Relaxed structures from a DFT study of the reaction In(CH3)2* → InCH3* + CH3(g) (desorption of a radical) at a surface As atom on otherwise clean AlAs(110)

They can include metastable forms and reference structures, such as a clean host or a free molecule. Learned potentials proposed many of the starting structures, and made any amorphous part.

A slab (Al30As30C3H21In), relaxed in r2SCAN+rVV10 with the first 24 atoms held:
85
Lattice="12.0183 0 0 0 11.331 0 0 0 27.5" pbc="T T F"
H 0 0.912 6
H 4.006 0.912 6
H 8.012 0.912 6
H 2.003 3.366 6.041
H 6.009 3.366 6.041
H 10.015 3.366 6.041
H 0 6.578 6
H 4.006 6.578 6
H 8.012 6.578 6
H 2.003 9.031 6.041
H 6.009 9.031 6.041
H 10.015 9.031 6.041
Al 0 0 7.29
Al 4.006 0 7.29
Al 8.012 0 7.29
As 2.003 4.249 7.29
As 6.009 4.249 7.29
As 10.015 4.249 7.29
Al 0 5.665 7.29
Al 4.006 5.665 7.29
Al 8.012 5.665 7.29
As 2.003 9.915 7.29
As 6.009 9.915 7.29
As 10.015 9.915 7.29
As -0.001 1.344 9.318
As 4.008 1.344 9.318
As 8.012 1.348 9.316
Al 2.004 2.755 9.251
Al 6.008 2.766 9.27
Al 10.015 2.762 9.269
As 0 7.019 9.315
As 4.008 7.004 9.329
As 8.011 7.012 9.317
Al 2.012 8.424 9.27
Al 6.004 8.423 9.265
Al 10.011 8.424 9.263
As 2.007 4.191 11.246
As 6.007 4.166 11.295
As 10.014 4.169 11.297
Al 4.019 5.611 11.338
Al 8.005 5.594 11.298
Al 12.013 5.601 11.293
As 2.005 9.811 11.311
As 6.013 9.809 11.3
As 10.01 9.809 11.299
Al 4.013 11.237 11.285
Al 8.01 11.245 11.285
Al 12.015 11.23 11.279
Al 2.017 2.763 13.234
As 4.026 1.366 13.273
As 7.998 1.368 13.272
As 12.013 1.363 13.265
As 0.015 7.031 13.316
As 8 7.014 13.314
Al 6.009 2.83 13.385
Al 10.003 2.779 13.355
As 4.005 6.97 13.37
Al 2.051 8.447 13.4
Al 5.975 8.429 13.378
Al 10.004 8.433 13.376
Al 11.91 5.167 14.843
Al 8.007 10.858 14.824
Al 11.989 10.867 14.843
Al 7.97 5.154 14.867
Al 4.032 10.878 14.863
As 2.034 4.131 15.276
Al 4.14 5.561 15.42
As 6.018 3.975 15.523
As 9.972 3.969 15.521
As 1.998 9.746 15.521
As 6.019 9.686 15.504
As 10.003 9.678 15.499
H 4.645 1.447 16.708
H 11.213 1.355 16.706
In 1.916 1.947 16.758
C 3.955 6.572 17.085
H 3.042 7.173 17.105
H 4.798 7.252 17.233
C 3.866 1.327 17.465
C 11.994 1.302 17.466
H 3.846 0.306 17.846
H 0.026 0.302 17.899
H 3.928 5.887 17.939
H 11.703 2.014 18.243
H 4.138 2.004 18.279

A slab (Al30As30C2H18In, net moment 1 μB), relaxed in r2SCAN+rVV10 with the first 24 atoms held:
81
Lattice="12.0183 0 0 0 11.331 0 0 0 27.5" pbc="T T F"
H 0 0.912 6
H 4.006 0.912 6
H 8.012 0.912 6
H 2.003 3.366 6.041
H 6.009 3.366 6.041
H 10.015 3.366 6.041
H 0 6.578 6
H 4.006 6.578 6
H 8.012 6.578 6
H 2.003 9.031 6.041
H 6.009 9.031 6.041
H 10.015 9.031 6.041
Al 0 0 7.29
Al 4.006 0 7.29
Al 8.012 0 7.29
As 2.003 4.249 7.29
As 6.009 4.249 7.29
As 10.015 4.249 7.29
Al 0 5.665 7.29
Al 4.006 5.665 7.29
Al 8.012 5.665 7.29
As 2.003 9.915 7.29
As 6.009 9.915 7.29
As 10.015 9.915 7.29
As 0 1.343 9.31
As 4.014 1.344 9.322
As 8.005 1.344 9.321
Al 2.007 2.757 9.258
Al 6.009 2.772 9.276
Al 10.012 2.755 9.257
As 0.002 7.032 9.3
As 4.013 6.997 9.335
As 8.003 7.011 9.322
Al 2.024 8.423 9.266
Al 6.001 8.427 9.271
Al 10.001 8.422 9.263
Al 12.016 11.185 11.241
As 2.009 4.193 11.259
As 6.008 4.172 11.308
As 10.014 4.195 11.261
Al 0.005 5.616 11.269
Al 8.001 5.606 11.315
As 2.026 9.807 11.302
As 6.007 9.784 11.33
As 9.991 9.803 11.299
Al 4.02 11.243 11.294
Al 7.996 11.239 11.292
Al 4.015 5.614 11.354
As 0 1.342 13.173
Al 10.027 2.746 13.249
As 0.015 7.114 13.249
As 4.012 1.371 13.286
As 7.999 1.37 13.277
Al 1.99 2.759 13.253
Al 6.001 2.813 13.384
As 3.983 6.932 13.417
As 8.029 6.991 13.37
Al 5.969 8.395 13.424
Al 2.066 8.485 13.418
Al 10.005 8.495 13.419
Al 0 5.261 14.736
Al 8.017 10.863 14.847
Al 7.92 5.116 14.919
Al 4.011 10.863 14.857
Al 0.006 11.089 15.029
As 1.942 4.016 15.364
As 10.078 4.013 15.394
Al 4.091 5.505 15.481
As 6.017 9.7 15.514
As 1.99 9.759 15.532
As 10.036 9.754 15.532
As 5.988 3.913 15.563
In 0.121 2.359 16.601
C 3.905 6.532 17.129
H 2.992 7.131 17.137
H 4.747 7.219 17.258
H 3.883 5.862 17.994
C 11.929 2.494 18.767
H 11.916 3.553 19.022
H 10.999 2.017 19.065
H 0.759 2 19.236

A slab (Al30As30C2H18In, net moment 1 μB), relaxed in r2SCAN+rVV10 with the first 24 atoms held:
81
Lattice="12.0183 0 0 0 11.331 0 0 0 27.5" pbc="T T F"
H 0 0.912 6
H 4.006 0.912 6
H 8.012 0.912 6
H 2.003 3.366 6.041
H 6.009 3.366 6.041
H 10.015 3.366 6.041
H 0 6.578 6
H 4.006 6.578 6
H 8.012 6.578 6
H 2.003 9.031 6.041
H 6.009 9.031 6.041
H 10.015 9.031 6.041
Al 0 0 7.29
Al 4.006 0 7.29
Al 8.012 0 7.29
As 2.003 4.249 7.29
As 6.009 4.249 7.29
As 10.015 4.249 7.29
Al 0 5.665 7.29
Al 4.006 5.665 7.29
Al 8.012 5.665 7.29
As 2.003 9.915 7.29
As 6.009 9.915 7.29
As 10.015 9.915 7.29
As 0 1.344 9.31
As 4.014 1.345 9.322
As 8.005 1.344 9.322
Al 2.008 2.757 9.258
Al 6.009 2.773 9.276
Al 10.012 2.755 9.257
As 0.002 7.033 9.3
As 4.013 6.997 9.335
As 8.003 7.01 9.322
Al 2.025 8.423 9.266
Al 6.001 8.427 9.271
Al 10.001 8.422 9.263
Al 12.017 11.185 11.238
As 2.009 4.194 11.258
As 6.008 4.173 11.309
As 10.014 4.195 11.261
Al 0.005 5.618 11.269
Al 8.002 5.606 11.315
As 2.027 9.807 11.302
As 6.007 9.783 11.33
As 9.99 9.803 11.299
Al 4.021 11.243 11.294
Al 7.995 11.239 11.292
Al 4.015 5.614 11.355
As 0 1.338 13.169
Al 10.028 2.745 13.248
As 0.016 7.116 13.249
As 4.012 1.37 13.286
As 7.999 1.37 13.277
Al 1.988 2.757 13.25
Al 6 2.813 13.385
As 3.983 6.932 13.418
As 8.029 6.991 13.372
Al 5.969 8.395 13.425
Al 2.068 8.487 13.42
Al 10.004 8.497 13.42
Al 12.017 5.263 14.734
Al 8.016 10.863 14.846
Al 7.919 5.116 14.921
Al 4.011 10.863 14.857
Al 0.006 11.088 15.027
As 1.94 4.016 15.362
As 10.079 4.013 15.393
Al 4.093 5.505 15.482
As 6.017 9.7 15.515
As 1.99 9.759 15.534
As 10.035 9.755 15.533
As 5.988 3.911 15.564
In 0.125 2.348 16.588
C 3.904 6.53 17.131
H 2.992 7.133 17.137
H 4.747 7.215 17.261
H 3.878 5.861 17.996
C 11.926 2.432 18.756
H 11.048 1.86 19.047
H 11.809 3.48 19.029
H 0.802 2.015 19.214
